Calculated properties

| Formula | Space group | Case | Method | Remark | Result |
|---|---|---|---|---|---|
| hexagonal palladium silicide | P$\bar{6}$2m, hexagonal | interstitial He (He$_{\mathrm{i}}$) diffusion, [001] direction, where diffusivity is lowest | r2SCAN + harmonic transition-state theory | not checked against measurements | base-10 logarithm of the diffusivity D (m²/s) at 100 °C -33.1; base-10 logarithm of the diffusivity D (m²/s) at 400 °C -20.8; base-10 logarithm of the diffusivity D (m²/s) at 800 °C -15.2; activation energy for diffusion from the Arrhenius slope at 400 °C 2.03 eV; log10 D$_{0}$ (D$_{0}$ in m²/s, T = 400 °C) -5.6 |
| hexagonal cobalt | P6$_{3}$/mmc, hexagonal | interstitial C (C$_{\mathrm{i}}$) diffusion, ferromagnetic, along the fastest direction, lying in the (001) plane | r2SCAN + harmonic transition-state theory on rescaled RPBE geometries and vibrations | the same calculation in RPBE missed its lab check on diffusivities; this functional tends to overestimate metals' moments | base-10 logarithm of the diffusivity D (m²/s) at 100 °C -22.1; base-10 logarithm of the diffusivity D (m²/s) at 400 °C -14.8; base-10 logarithm of the diffusivity D (m²/s) at 800 °C -11.3; activation energy for diffusion from the Arrhenius slope at 400 °C 1.22 eV; log10 D$_{0}$ (D$_{0}$ in m²/s, T = 400 °C) -5.6 |
| tetragonal Ti$_{2}$CN | I4$_{1}$/amd, tetragonal | interstitial O (O$_{\mathrm{i}}$) diffusion, resting configuration: O substituting for N, displaced N atom pushed off its site, minimum-diffusivity direction within the (001) plane | r2SCAN + harmonic transition-state theory | not checked against measurements; the lowest interstitial has a host atom off its site, which may take a high barrier to reach; in the undisturbed crystal it would dissolve less, bind to vacancies much more strongly and perhaps move faster; most of the impurity would be trapped at vacancies, so a measured diffusivity would be lower; reaching this path from the most stable site may cost more | base-10 logarithm of the diffusivity D (m²/s) at 100 °C -31.9; base-10 logarithm of the diffusivity D (m²/s) at 400 °C -21.2; base-10 logarithm of the diffusivity D (m²/s) at 800 °C -16.2; activation energy for diffusion from the Arrhenius slope at 400 °C 1.78 eV; log10 D$_{0}$ (D$_{0}$ in m²/s, T = 400 °C) -7.9 |
| cubic silver | Fm$\bar{3}$m, cubic | interstitial N (N$_{\mathrm{i}}$) diffusion | r2SCAN+rVV10 + harmonic transition-state theory on rescaled r2SCAN geometries and vibrations | the same calculation in r2SCAN missed its lab check on diffusivities | base-10 logarithm of the diffusivity D (m²/s) at 100 °C -15.3; base-10 logarithm of the diffusivity D (m²/s) at 400 °C -11.3; base-10 logarithm of the diffusivity D (m²/s) at 800 °C -9.4; activation energy for diffusion from the Arrhenius slope at 400 °C 0.67 eV; log10 D$_{0}$ (D$_{0}$ in m²/s, T = 400 °C) -6.3 |
| trigonal Al$_{3}$Ni$_{2}$ | P$\bar{3}$m1, trigonal | interstitial Ar (Ar$_{\mathrm{i}}$) diffusion, [001] direction, where diffusivity is lowest | PBEsol + harmonic transition-state theory on rescaled r2SCAN geometries and vibrations | not checked against measurements; one saddle of the network is mostly a move of host atoms, with an assumed prefactor; most of the impurity would be trapped at vacancies, so a measured diffusivity would be lower; reaching this path from the most stable site may cost more | base-10 logarithm of the diffusivity D (m²/s) at 100 °C -47.5; base-10 logarithm of the diffusivity D (m²/s) at 400 °C -28.7; base-10 logarithm of the diffusivity D (m²/s) at 800 °C -20.1; activation energy for diffusion from the Arrhenius slope at 400 °C 3.11 eV; log10 D$_{0}$ (D$_{0}$ in m²/s, T = 400 °C) -5.4 |
| an extra Cl atom in amorphous W4N | - | mean over cells, no tunneling | RPBE + harmonic transition-state theory on rescaled r2SCAN geometries and vibrations | not checked against measurements; a most stable site has a host atom moved to another place, and a lower one may have been missed; an unconverged hop may be higher; mostly host atoms move at a saddle, so the prefactor is poor; for H in metallic glasses such barriers are mostly above the measured ones; a learned potential made the glass; may be off by several orders of magnitude | lg(D/(m²·s⁻¹)) at 25 °C -56.9; lg(D/(m²·s⁻¹)) at 100 °C -46.8; lg(D/(m²·s⁻¹)) at 400 °C -29.0 |
| cubic nickel | Fm$\bar{3}$m, cubic | interstitial B (B$_{\mathrm{i}}$) diffusion, ferromagnetically ordered | RPBE + harmonic transition-state theory | this method missed its lab check on diffusivities | base-10 logarithm of the diffusivity D (m²/s) at 100 °C -24.2; base-10 logarithm of the diffusivity D (m²/s) at 400 °C -15.9; base-10 logarithm of the diffusivity D (m²/s) at 800 °C -12.1; activation energy for diffusion from the Arrhenius slope at 400 °C 1.38 eV; log10 D$_{0}$ (D$_{0}$ in m²/s, T = 400 °C) -5.6 |
| hexagonal AlTi$_{2}$N | P6$_{3}$/mmc, hexagonal | interstitial B (B$_{\mathrm{i}}$) diffusion, in the (001) plane, along the fastest axis | r2SCAN+rVV10 + harmonic transition-state theory on rescaled r2SCAN geometries and vibrations | not checked against measurements | base-10 logarithm of the diffusivity D (m²/s) at 100 °C -22.7; base-10 logarithm of the diffusivity D (m²/s) at 400 °C -15.5; base-10 logarithm of the diffusivity D (m²/s) at 800 °C -12.2; activation energy for diffusion from the Arrhenius slope at 400 °C 1.19 eV; log10 D$_{0}$ (D$_{0}$ in m²/s, T = 400 °C) -6.6 |
| tetragonal titanium trialuminide | I4/mmm, tetragonal | interstitial P (P$_{\mathrm{i}}$) diffusion, migration through the Al site with P kicking out its occupant, direction of minimum diffusivity, (001) in-plane | r2SCAN+rVV10 + harmonic transition-state theory on rescaled r2SCAN geometries and vibrations | not checked against measurements; most of the impurity would be trapped at vacancies, so a measured diffusivity would be lower | base-10 logarithm of the diffusivity D (m²/s) at 100 °C -26.4; base-10 logarithm of the diffusivity D (m²/s) at 400 °C -17.1; base-10 logarithm of the diffusivity D (m²/s) at 800 °C -12.8; activation energy for diffusion from the Arrhenius slope at 400 °C 1.55 eV; log10 D$_{0}$ (D$_{0}$ in m²/s, T = 400 °C) -5.6 |
| orthorhombic titanium disilicide | Fddd, orthorhombic | interstitial S (S$_{\mathrm{i}}$) diffusion, stable configuration: substitutional S plus the Si it ejects, parallel to [001], the direction of highest diffusivity, shortest cell edge a, longest c | PBEsol + harmonic transition-state theory on rescaled r2SCAN geometries and vibrations | not checked against measurements; the lowest interstitial has a host atom off its site, which may take a high barrier to reach; most of the impurity would be trapped at vacancies, so a measured diffusivity would be lower | base-10 logarithm of the diffusivity D (m²/s) at 400 °C -14.3; base-10 logarithm of the diffusivity D (m²/s) at 800 °C -11.6; log10 D$_{0}$ (D$_{0}$ in m²/s, T = 400 °C) -6.9 |
| tetragonal Ta$_{4}$N$_{3}$ | I4/mmm, tetragonal | interstitial F (F$_{\mathrm{i}}$) diffusion, F onto N site with N pushed out, along the fastest direction, D nearly isotropic | r2SCAN+rVV10 + harmonic transition-state theory on rescaled r2SCAN geometries and vibrations | not checked against measurements | base-10 logarithm of the diffusivity D (m²/s) at 100 °C -41.6; base-10 logarithm of the diffusivity D (m²/s) at 400 °C -26.0; base-10 logarithm of the diffusivity D (m²/s) at 800 °C -18.8; activation energy for diffusion from the Arrhenius slope at 400 °C 2.58 eV; log10 D$_{0}$ (D$_{0}$ in m²/s, T = 400 °C) -6.7 |
| hexagonal titanium | P6$_{3}$/mmc, hexagonal | interstitial He (He$_{\mathrm{i}}$) diffusion, along [001], the fastest diffusion direction | r2SCAN+rVV10 + harmonic transition-state theory on rescaled r2SCAN geometries and vibrations | not checked against measurements | base-10 logarithm of the diffusivity D (m²/s) at 100 °C -9.9; base-10 logarithm of the diffusivity D (m²/s) at 400 °C -7.8; base-10 logarithm of the diffusivity D (m²/s) at 800 °C -6.8; activation energy for diffusion from the Arrhenius slope at 400 °C 0.34 eV; log10 D$_{0}$ (D$_{0}$ in m²/s, T = 400 °C) -5.2 |
| cubic vanadium carbide | Fm$\bar{3}$m, cubic | interstitial O (O$_{\mathrm{i}}$) diffusion, resting state: O_C + kicked-out C | RPBE + harmonic transition-state theory on rescaled r2SCAN geometries and vibrations | not checked against measurements; run without spin, though r2SCAN would give the crystal moments; a lower path may have been missed; most of the impurity would be trapped at vacancies, so a measured diffusivity would be lower | base-10 logarithm of the diffusivity D (m²/s) at 100 °C -54.6; base-10 logarithm of the diffusivity D (m²/s) at 400 °C -33.3; base-10 logarithm of the diffusivity D (m²/s) at 800 °C -23.5; activation energy for diffusion from the Arrhenius slope at 400 °C 3.54 eV; log10 D$_{0}$ (D$_{0}$ in m²/s, T = 400 °C) -6.8 |
| cubic platinum dialuminide | Fm$\bar{3}$m, cubic | interstitial S (S$_{\mathrm{i}}$) diffusion, resting state: S_Pt + kicked-out Pt | r2SCAN + harmonic transition-state theory | not checked against measurements; the lowest interstitial has a host atom off its site, which may take a high barrier to reach; in the undisturbed crystal it would dissolve less, bind to vacancies much more strongly and perhaps move faster | base-10 logarithm of the diffusivity D (m²/s) at 100 °C -37.9; base-10 logarithm of the diffusivity D (m²/s) at 400 °C -24.2; base-10 logarithm of the diffusivity D (m²/s) at 800 °C -17.8; activation energy for diffusion from the Arrhenius slope at 400 °C 2.27 eV; log10 D$_{0}$ (D$_{0}$ in m²/s, T = 400 °C) -7.2 |
| single He atom inserted into amorphous Ti$_{42}$Si$_{8}$N$_{50}$ | - | mean of per-cell values, not corrected for tunneling | RPBE + harmonic transition-state theory on rescaled r2SCAN geometries and vibrations | not checked against measurements; a cell of the glass isn't fully settled; the settled glass's own saddles weren't calculated, which makes the barrier unsure; a most stable site has a host atom moved to another place, and a lower one may have been missed; mostly host atoms move at a saddle, so the prefactor is poor; for H in metallic glasses such barriers are mostly above the measured ones; a learned potential made the glass; may be off by several orders of magnitude | lg(D/(m²·s⁻¹)) at 25 °C -43.1; lg(D/(m²·s⁻¹)) at 100 °C -35.9; lg(D/(m²·s⁻¹)) at 400 °C -23.0 |
| NbSi2 | P6222 | P migration by the interstitial mechanism, on the way P takes a site of Si and pushes that atom out, in the slowest direction, within the (001) plane | r2SCAN + harmonic transition-state theory | not checked against measurements; one saddle of the network is mostly a move of host atoms, with an assumed prefactor; most of the impurity would be trapped at vacancies, so a measured diffusivity would be lower | base-10 logarithm of the diffusivity D (m²/s) at 100 °C -19.2; base-10 logarithm of the diffusivity D (m²/s) at 400 °C -13.3; base-10 logarithm of the diffusivity D (m²/s) at 800 °C -10.7; activation energy for diffusion from the Arrhenius slope at 400 °C 0.96 eV; log10 D$_{0}$ (D$_{0}$ in m²/s, T = 400 °C) -6.2 |